Crystal  Case  Theory  Minimum bond length from adsorbed-species oxygen to surface molybdenum [Å]  O-C bond length of the adsorbed species [Å]  C-H bond length of the adsorbed species [Å]
HCOO adsorbed on the Mo(110) surface precovered with 10.7 × 10^14 CO/cm²  1.12 nm² cell  rev-vdW-DF2  2.09  1.27  1.10